DFT results

Calculations on La2Th3 (Immm) with r2SCAN+rVV10 yield a net magnetization of 0.00 μB per atom. Calculations on Lu2 Ni1 O4 (Fd3̄m) with r2SCAN+U yield a maximum on-site magnetic moment of 1.73 Bohr magnetons, a volume magnetization μ0M of 0.00 T and a lowest energy among non-FM spin configurations, referenced to FM of -1 meV per magnetic atom. With r2SCAN+rVV10, we obtain for O7 Zr3 (P2₁/m) a mass density of 5.60 g/cm3, a decomposition energy (negative if stable) of 104 meV/atom and a cohesive energy (E_coh) of 7.11 eV/atom. With DFT-r2SCAN, we obtain for B2 Co13 Ir2 Pd2 (P2/m) an E_f of 0.02 eV/atom.